r2SCAN predicts that potassium plumbate (K$_2$PbO$_3$) [Cmc2$_1$] has an rms vibrational amplitude of potassium along a single axis at T = 0 K of 0.062 angstrom, an rms vibrational amplitude of lead along a single axis at T = 0 K of 0.033 angstrom and an rms vibrational amplitude of oxygen along a single axis at T = 0 K of 0.067 angstrom.
r2SCAN predicts that Fe2AlB2 [Cmmm] has an rms vibrational amplitude of iron along a single axis at T = 0 K of 0.036 angstrom, an rms vibrational amplitude of aluminum along a single axis at T = 0 K of 0.046 angstrom and an rms vibrational amplitude of boron along a single axis at T = 0 K of 0.053 angstrom.
r²SCAN+rVV10 predicts that CsGdCdTe3 [Cmcm] has an rms vibrational amplitude of cesium along a single axis at T = 0 K of 0.051 angstrom, an rms vibrational amplitude of gadolinium along a single axis at T = 0 K of 0.039 angstrom, an rms vibrational amplitude of cadmium along a single axis at T = 0 K of 0.046 angstrom and an rms vibrational amplitude of tellurium along a single axis at T = 0 K of 0.042 angstrom.
r2SCAN gives bismuth orthoborate (BiBO$_3$) [P2$_1$/c] an rms vibrational amplitude of bismuth along a single axis at T = 0 K of 0.032 angstrom, an rms vibrational amplitude of boron along a single axis at T = 0 K of 0.054 angstrom and an rms vibrational amplitude of oxygen along a single axis at T = 0 K of 0.063 angstrom.
r2SCAN predicts that GaBaF$_5$ [P2$_1$2$_1$2$_1$] has an rms vibrational amplitude of barium along a single axis at T = 0 K of 0.039 angstrom, an rms vibrational amplitude of gallium along a single axis at T = 0 K of 0.039 angstrom and an rms vibrational amplitude of fluorine along a single axis at T = 0 K of 0.065 angstrom.
r²SCAN+U predicts that PuIn$_2$FeO$_8$ [Cmmm] has an rms vibrational amplitude of iron along a single axis at T = 0 K of 0.045 angstrom, an rms vibrational amplitude of indium along a single axis at T = 0 K of 0.033 angstrom, an rms vibrational amplitude of plutonium along a single axis at T = 0 K of 0.024 angstrom and an rms vibrational amplitude of oxygen along a single axis at T = 0 K of 0.058 angstrom.
r²SCAN+U predicts that WIn$_6$MgO$_{12}$ [P$\bar{1}$] has an rms vibrational amplitude of magnesium along a single axis at T = 0 K of 0.048 angstrom, an rms vibrational amplitude of indium along a single axis at T = 0 K of 0.033 angstrom, an rms vibrational amplitude of tungsten along a single axis at T = 0 K of 0.027 angstrom and an rms vibrational amplitude of oxygen along a single axis at T = 0 K of 0.054 angstrom.
r²SCAN+U predicts that quadruple perovskite Fe$_4$Cu$_3$DyO$_{12}$ [Im$\bar{3}$] has an rms vibrational amplitude of dysprosium along a single axis at T = 0 K of 0.037 angstrom, an rms vibrational amplitude of copper along a single axis at T = 0 K of 0.036 angstrom, an rms vibrational amplitude of iron along a single axis at T = 0 K of 0.038 angstrom and an rms vibrational amplitude of oxygen along a single axis at T = 0 K of 0.054 angstrom.
r²SCAN+rVV10 predicts that C2H3BF4LiN [P21/c] has an rms vibrational amplitude of lithium along a single axis at T = 0 K of 0.091 angstrom, an rms vibrational amplitude of boron along a single axis at T = 0 K of 0.067 angstrom, an rms vibrational amplitude of carbon along a single axis at T = 0 K of 0.083 angstrom, an rms vibrational amplitude of nitrogen along a single axis at T = 0 K of 0.090 angstrom, an rms vibrational amplitude of hydrogen along a single axis at T = 0 K of 0.179 angstrom and an rms vibrational amplitude of fluorine along a single axis at T = 0 K of 0.082 angstrom.
r2SCAN gives TaTi$_7$C$_8$ [Fm$\bar{3}$m] an rms vibrational amplitude of titanium along a single axis at T = 0 K of 0.036 angstrom, an rms vibrational amplitude of tantalum along a single axis at T = 0 K of 0.025 angstrom and an rms vibrational amplitude of carbon along a single axis at T = 0 K of 0.050 angstrom.
r²SCAN+U predicts that Cr$_2$Ni$_3$O$_8$ [C222$_1$] has an rms vibrational amplitude of nickel along a single axis at T = 0 K of 0.040 angstrom, an rms vibrational amplitude of chromium along a single axis at T = 0 K of 0.036 angstrom and an rms vibrational amplitude of oxygen along a single axis at T = 0 K of 0.055 angstrom.
r²SCAN+rVV10 predicts that thorium nitride bromide (ThNBr) [P4/nmm] has an rms vibrational amplitude of thorium along a single axis at T = 0 K of 0.028 angstrom, an rms vibrational amplitude of nitrogen along a single axis at T = 0 K of 0.053 angstrom and an rms vibrational amplitude of bromine along a single axis at T = 0 K of 0.046 angstrom.
r2SCAN gives Fe2GeS4 [Pnma] an rms vibrational amplitude of iron along a single axis at T = 0 K of 0.050 angstrom, an rms vibrational amplitude of germanium along a single axis at T = 0 K of 0.041 angstrom and an rms vibrational amplitude of sulfur along a single axis at T = 0 K of 0.051 angstrom.
r²SCAN+rVV10 gives MoTeSe [R3m] an rms vibrational amplitude of molybdenum along a single axis at T = 0 K of 0.033 angstrom, an rms vibrational amplitude of tellurium along a single axis at T = 0 K of 0.034 angstrom and an rms vibrational amplitude of selenium along a single axis at T = 0 K of 0.038 angstrom.
r2SCAN predicts that Sr$_2$CaB$_2$O$_6$ [C2/m] has an rms vibrational amplitude of strontium along a single axis at T = 0 K of 0.041 angstrom, an rms vibrational amplitude of calcium along a single axis at T = 0 K of 0.045 angstrom, an rms vibrational amplitude of boron along a single axis at T = 0 K of 0.053 angstrom and an rms vibrational amplitude of oxygen along a single axis at T = 0 K of 0.061 angstrom.
r²SCAN+rVV10 predicts that kawazulite (Bi$_2$Te$_2$Se) has an rms vibrational amplitude of bismuth along a single axis at T = 0 K of 0.038 angstrom, an rms vibrational amplitude of tellurium along a single axis at T = 0 K of 0.041 angstrom and an rms vibrational amplitude of selenium along a single axis at T = 0 K of 0.046 angstrom.
r2SCAN predicts that Ca3BN3 [P4/mmm] has an rms vibrational amplitude of calcium along a single axis at T = 0 K of 0.047 angstrom, an rms vibrational amplitude of boron along a single axis at T = 0 K of 0.059 angstrom and an rms vibrational amplitude of nitrogen along a single axis at T = 0 K of 0.062 angstrom.
r2SCAN predicts that Ca2MgO3 [P-3m1] has an rms vibrational amplitude of calcium along a single axis at T = 0 K of 0.043 angstrom, an rms vibrational amplitude of magnesium along a single axis at T = 0 K of 0.054 angstrom and an rms vibrational amplitude of oxygen along a single axis at T = 0 K of 0.056 angstrom.
r2SCAN gives bronze-phase titanium dioxide an rms vibrational amplitude of titanium along a single axis at T = 0 K of 0.038 angstrom and an rms vibrational amplitude of oxygen along a single axis at T = 0 K of 0.057 angstrom.
r2SCAN predicts that Sr2PN3 [Cmce] has an rms vibrational amplitude of strontium along a single axis at T = 0 K of 0.039 angstrom, an rms vibrational amplitude of phosphorus along a single axis at T = 0 K of 0.038 angstrom and an rms vibrational amplitude of nitrogen along a single axis at T = 0 K of 0.055 angstrom.
r2SCAN predicts that Rh$_6$MgAs$_4$ [P$\bar{6}$m2] has an rms vibrational amplitude of magnesium along a single axis at T = 0 K of 0.070 angstrom, an rms vibrational amplitude of rhodium along a single axis at T = 0 K of 0.037 angstrom and an rms vibrational amplitude of arsenic along a single axis at T = 0 K of 0.037 angstrom.
r2SCAN predicts that BaCaPb [Pnma] has an rms vibrational amplitude of barium along a single axis at T = 0 K of 0.046 angstrom, an rms vibrational amplitude of calcium along a single axis at T = 0 K of 0.057 angstrom and an rms vibrational amplitude of lead along a single axis at T = 0 K of 0.038 angstrom.
r2SCAN predicts that NbSmNaKO$_5$ [P4/nmm] has an rms vibrational amplitude of potassium along a single axis at T = 0 K of 0.069 angstrom, an rms vibrational amplitude of sodium along a single axis at T = 0 K of 0.058 angstrom, an rms vibrational amplitude of samarium along a single axis at T = 0 K of 0.033 angstrom, an rms vibrational amplitude of niobium along a single axis at T = 0 K of 0.033 angstrom and an rms vibrational amplitude of oxygen along a single axis at T = 0 K of 0.060 angstrom.
r²SCAN+U predicts that MoTaMnO$_6$ [P4$_2$nm] has an rms vibrational amplitude of manganese along a single axis at T = 0 K of 0.043 angstrom, an rms vibrational amplitude of tantalum along a single axis at T = 0 K of 0.030 angstrom, an rms vibrational amplitude of molybdenum along a single axis at T = 0 K of 0.032 angstrom and an rms vibrational amplitude of oxygen along a single axis at T = 0 K of 0.055 angstrom.
r2SCAN gives Ba$_2$SiN$_2$ [Cmce] an rms vibrational amplitude of barium along a single axis at T = 0 K of 0.040 angstrom, an rms vibrational amplitude of silicon along a single axis at T = 0 K of 0.053 angstrom and an rms vibrational amplitude of nitrogen along a single axis at T = 0 K of 0.069 angstrom.
r²SCAN+U predicts that 3R-cuprous ferrite has an rms vibrational amplitude of copper along a single axis at T = 0 K of 0.050 angstrom, an rms vibrational amplitude of iron along a single axis at T = 0 K of 0.040 angstrom and an rms vibrational amplitude of oxygen along a single axis at T = 0 K of 0.053 angstrom.
r²SCAN+rVV10 gives Rb$_3$BAs$_2$ [C2/c] an rms vibrational amplitude of rubidium along a single axis at T = 0 K of 0.058 angstrom, an rms vibrational amplitude of boron along a single axis at T = 0 K of 0.068 angstrom and an rms vibrational amplitude of arsenic along a single axis at T = 0 K of 0.056 angstrom.
r²SCAN+rVV10 gives rubidium hexachloroplumbate (Rb$_2$PbCl$_6$) [Fm$\bar{3}$m] an rms vibrational amplitude of rubidium along a single axis at T = 0 K of 0.061 angstrom, an rms vibrational amplitude of lead along a single axis at T = 0 K of 0.038 angstrom and an rms vibrational amplitude of chlorine along a single axis at T = 0 K of 0.070 angstrom.
r2SCAN gives AlPdRbF$_6$ [Pnma] an rms vibrational amplitude of rubidium along a single axis at T = 0 K of 0.061 angstrom, an rms vibrational amplitude of palladium along a single axis at T = 0 K of 0.038 angstrom, an rms vibrational amplitude of aluminum along a single axis at T = 0 K of 0.045 angstrom and an rms vibrational amplitude of fluorine along a single axis at T = 0 K of 0.067 angstrom.
r²SCAN+U gives SnMnTeO$_6$ [P$\bar{3}$1c] an rms vibrational amplitude of manganese along a single axis at T = 0 K of 0.046 angstrom, an rms vibrational amplitude of tin along a single axis at T = 0 K of 0.032 angstrom, an rms vibrational amplitude of tellurium along a single axis at T = 0 K of 0.029 angstrom and an rms vibrational amplitude of oxygen along a single axis at T = 0 K of 0.053 angstrom.
r2SCAN gives ZrRhAs [F-43m] an rms vibrational amplitude of zirconium along a single axis at T = 0 K of 0.034 angstrom, an rms vibrational amplitude of rhodium along a single axis at T = 0 K of 0.034 angstrom and an rms vibrational amplitude of arsenic along a single axis at T = 0 K of 0.037 angstrom.
r2SCAN predicts that strontium lanthanum gallate (SrLaGaO$_4$) [I4mm] has an rms vibrational amplitude of strontium along a single axis at T = 0 K of 0.038 angstrom, an rms vibrational amplitude of lanthanum along a single axis at T = 0 K of 0.034 angstrom, an rms vibrational amplitude of gallium along a single axis at T = 0 K of 0.036 angstrom and an rms vibrational amplitude of oxygen along a single axis at T = 0 K of 0.060 angstrom.